DFT results

tetragonal WPtNi6 [P4/mmm] was studied in RPA@r²SCAN, where its formation energy equals -0.04 eV/atom.
Within HSE12, Sr2ZnPBi [Cmc21] (at 4 GPa) is found to have a calculated lowest direct bandgap of 0.625 eV.
Within r²SCAN-L, monoclinic NiVO4 [P2/c] (at 6 GPa) is found to have a density of states within about 0.4 eV of the Fermi energy of 0.315 states/eV per atom, an electron spin polarization in an energy window around EF of 75.87 % and a highest spin moment of any atom of 0.766 μB.
Within DFT (PBEsol), orthorhombic MoPt2Co [Cmcm] is found to have a density of states within about 0.2 eV of the Fermi energy of 1.051 states/eV per atom, an electron spin polarization in an energy window around EF of -30.60 % and a highest spin moment of any atom of 0.713 μB.
trigonal TiMn2Se6 [P-3m1] (at 1 GPa) was studied in PBEsol+DMFT, where its calculated E_gap equals 0.00 eV.
orthorhombic Tl2FeSe2 [Ibam] was studied in DFT (r2SCAN) (remark: not the ground state; doubtful), where its hole effective mass (harmonic mean over directions) equals 0.768 m_0.
Within PBEsol+SOC, orthorhombic Li3CoC4 [Immm] is found to have a density of states within about 0.2 eV of the Fermi energy of 0.239 states/eV per atom, a highest spin moment of any atom of 0.250 μB and a magnitude of the largest atomic orbital magnetic moment of 0.009 μB.
tetragonal WRhPtPd [P4mm] was studied in hybrid DFT (HSE06), where its calculated E_gap equals 0.00 eV.
Within DFT (r2SCAN), tetragonal La2CoPt3Ge4 [P-4m2] (spins alternating (100) planes) is found to have a density of states within about 0.4 eV of the Fermi energy of 0.492 states/eV per atom and a highest spin moment of any atom of 1.498 μB.
Ca2In [Cmcm] (at 3 GPa) was studied in PBEsol+D3(BJ), where its density of states within about 0.2 eV of the Fermi energy equals 0.734 states/eV per atom.
Within PET-OMat-S (machine-learned potential), tetragonal Al4Fe2IrRh [P4/mmm] is found to have a Voigt–Reuss–Hill shear modulus of 103.5 GPa, a Young's modulus (Voigt–Reuss–Hill average) of 263.4 GPa, an elastic stiffness constant C11 of 336.1 GPa, an elastic stiffness constant C12 of 110.4 GPa, an elastic stiffness constant C13 of 132.1 GPa and an elastic stiffness constant C33 of 315.0 GPa.
cubic ZnNbF6 [Fm-3m] was studied in PET-MAD-S 1.6 (machine-learned potential), where its lowest zone-centre optic mode frequency (negative when imaginary) equals -59.48 cm^-1.